Simulation summary

compound & space group & system & theory & remark & result \\
\hline
the reaction AlHI* → AlI* + H* on Al/Sc-terminated Al3Sc(111) & - & - & rev-vdW-DF2 & this method missed its lab check; no saddle, as the path falls straight to the products & ΔE_max of the proposed path vs. adsorbed reactant 0.41 eV \\
P substituting for Si at the coincidence interface of Si-terminated CoSi2(111) with two sheets of graphene & - & one solute in every 1.10 nm², 3:7 surface cells coincident, 10.9° twist, graphene lattice strained by 0.1% and 0.1% & RPBE+D4 & not checked against measurements; an idealized interface, with no sites tried inside the graphene & min E_seg vs. substitutional solute in bulk CoSi2 (E_seg < 0: segregation favored) -0.81 eV \\
a-InGaZnO (In:Ga:Zn = 1:4:1) & - & O atom (bonded to 3 Ga at 1.83 to 1.97 Å), defect-free, melt-quenched sample 2 & r²SCAN & such values missed their lab check; a learned potential made the glass & C_Q(¹⁷O) -4.72 MHz; ηQ 0.81 \\
hydroxylated α-Al2O3(0001) slab bearing 15.3 bridging OH per square nanometer of surface & - & band of the antisymmetric deformation of SiH3 bonded to O (2 modes per cell) at the reacting site after the step O-H* + SiH3(NSi2H6) → O-SiH3* + disilazane, lateral cell size 1.4 nm² & r²SCAN+rVV10 & such values missed their lab check in r2SCAN+rVV10; the product may have lower forms & harmonic vibrational frequency (intensity-weighted average) 957 cm-1; harmonic wavenumber with deuterium substituted for hydrogen 694 cm-1 \\
α-Si3N4 & P31c & Ce on Si's site, on the 6c site with 4 N neighbours at a mean 1.74 Å & r²SCAN & - & r_min(Ce–N), charge state q = +1 2.06 Å; off-center distance of the Ce dopant, charge state +1 0.39 Å; r_min(Ce–N), charge state q = 0 2.10 Å; off-center distance of the Ce dopant, charge state 0 0.28 Å; r_min(Ce–N), charge state q = -1 2.28 Å; off-center distance of the Ce dopant, charge state -1 2.16 Å \\
the gas-phase dissociative ionization e⁻ + MnO2Cl → MnO2 + Cl⁺ + 2 e⁻ & - & - & ωB97M-V//ωB97X-D3(BJ) & not checked against measurements; a ground state's spin is unsure & thermodynamic energy threshold E_thr at 0 K 16.10 eV \\
bare Ir(111) & - & Al atom (bonded to 2 Cl and C, and to 3 Ir of the surface) of intact adsorbed AlMeCl2, coverage 0.98 per nm² & r²SCAN ΔSCF on r²SCAN+rVV10 geometries & its lab check passed, but had no case like this; its calibration, in a metal, may not carry over & Fermi-referenced Al 2p3/2 XPS binding energy calibrated to a single measured peak 73.54 eV \\
cyclo-CCCCHCHCH_ads at the Rh(211) surface & - & - & RPBE//rev-vdW-DF2 & the same calculation in rev-vdW-DF2 missed its lab check & E_f (vs. CH4(g), H2(g)) 8.04 eV \\